Simulation summary

perovskite BaUS3 by r2SCAN+rVV10 => number of electrons in occupied 5p states per Ba atom 6.0, band center ε_5p − E_VBM of occupied Ba states -13.23 eV, number of electrons in occupied 6d states per U atom 2.4, number of electrons in occupied 5f states per U atom 2.9, band center ε_5f − E_VBM of occupied U states -1.00 eV, number of electrons in occupied 3p states per S atom 4.7
Tl2MnSiS4 in P-1, No. 2 by r2SCAN+rVV10 => number of electrons in occupied 6s states per Tl atom 1.9, band center ε_6s − E_VBM of occupied Tl states -4.32 eV, number of electrons in occupied 6p states per Tl atom 0.9, number of electrons in occupied 3d states per Mn atom 5.3, band center ε_3d − E_VBM of occupied Mn states -2.49 eV, number of electrons in occupied 3p states per Si atom 2.2
LaCu2PuO2S2 in P4mm, No. 99 by r²SCAN => number of electrons in occupied 3p states per S atom 4.8, band center ε_3p − E_VBM of occupied S states -4.83 eV
Fr2YbAgF6 in Fm-3m by r²SCAN => number of electrons in occupied 2p states per F atom 5.7, band center ε_2p − E_VBM of occupied F states -3.40 eV
Y2TiMnSi2 in P-4m2 by r²SCAN => number of electrons in occupied 4d states per Y atom 2.1, EF-referenced center of mass of the occupied Y 4d partial DOS -2.05 eV, number of electrons in occupied 3d states per Ti atom 2.9, EF-referenced center of mass of the occupied Ti 3d partial DOS -1.65 eV, number of electrons in occupied 3d states per Mn atom 5.6, EF-referenced center of mass of the occupied Mn 3d partial DOS -2.67 eV
Li4Cu3AcF12 in Im-3, No. 204 by r2SCAN+U => number of electrons in occupied 3d states per Cu atom 9.4
Eu5Zr3S12 in P-62m, No. 189 by r²SCAN => number of electrons in occupied 5d states per Eu atom 1.6, number of electrons in occupied 4f states per Eu atom 6.7, EF-referenced center of mass of the occupied Eu 4f partial DOS -0.47 eV, number of electrons in occupied 4d states per Zr atom 2.5, number of electrons in occupied 3p states per S atom 4.7, EF-referenced center of mass of the occupied S 3p partial DOS -2.73 eV
CeAg2SnBr8 in P2/m, No. 10 by r2SCAN+rVV10 => number of electrons in occupied 4f states per Ce atom 1.1, EF-referenced center of mass of the occupied Ce 4f partial DOS -0.48 eV
CsTeF6 in R-3m, No. 166 by r²SCAN => number of electrons in occupied 5p states per Cs atom 6.0, band center ε_5p − E_VBM of occupied Cs states -6.82 eV, number of electrons in occupied 5s states per Te atom 1.3, band center ε_5s − E_VBM of occupied Te states -9.28 eV, number of electrons in occupied 5p states per Te atom 1.2, band center ε_5p − E_VBM of occupied Te states -7.45 eV
NaMoO2 in P2/c, No. 13 by r2SCAN+U => number of electrons in occupied 4d states per Mo atom 4.1, band center ε_4d − E_VBM of occupied Mo states -2.91 eV, number of electrons in occupied 2p states per O atom 5.1, band center ε_2p − E_VBM of occupied O states -3.85 eV
LaCeCu2O2Te2 in Pm by r²SCAN => number of electrons in occupied 5d states per La atom 1.3, band center ε_5d − E_VBM of occupied La states -4.75 eV, number of electrons in occupied 4f states per La atom 0.2, band center ε_4f − E_VBM of occupied La states -3.79 eV, number of electrons in occupied 5d states per Ce atom 1.3, band center ε_5d − E_VBM of occupied Ce states -4.76 eV
Rb8I3Br4 in C2/m by r2SCAN+rVV10 => number of electrons in occupied 4p states per Rb atom 6.0, band center ε_4p − E_VBM of occupied Rb states -13.15 eV, number of electrons in occupied 5p states per I atom 5.7, band center ε_5p − E_VBM of occupied I states -4.33 eV, number of electrons in occupied 4p states per Br atom 5.8, band center ε_4p − E_VBM of occupied Br states -4.62 eV
BaSr5 in C2/m by r²SCAN => number of electrons in occupied 5p states per Ba atom 6.0, EF-referenced center of mass of the occupied Ba 5p partial DOS -14.64 eV
CrMnRuSi in I-4m2, No. 119 by r²SCAN => number of electrons in occupied 3p states per Si atom 3.1, EF-referenced center of mass of the occupied Si 3p partial DOS -4.13 eV
FePtSe4 in C2/m, No. 12 by r2SCAN+rVV10 => number of electrons in occupied 3d states per Fe atom 6.5, EF-referenced center of mass of the occupied Fe 3d partial DOS -2.79 eV, number of electrons in occupied 5d states per Pt atom 8.4, EF-referenced center of mass of the occupied Pt 5d partial DOS -4.25 eV, number of electrons in occupied 4p states per Se atom 4.3, EF-referenced center of mass of the occupied Se 4p partial DOS -3.58 eV
La6ReCl10 in P1, No. 1 by r2SCAN+rVV10 => number of electrons in occupied 5d states per La atom 1.7, band center ε_5d − E_VBM of occupied La states -3.23 eV, number of electrons in occupied 4f states per La atom 0.2, band center ε_4f − E_VBM of occupied La states -2.63 eV, number of electrons in occupied 5d states per Re atom 6.0, band center ε_5d − E_VBM of occupied Re states -1.51 eV